{"compound": "La3MgO", "space_group": "Pm-3m", "system": "(111) surface", "method": "r2SCAN+rVV10", "work function [eV]": 3.27}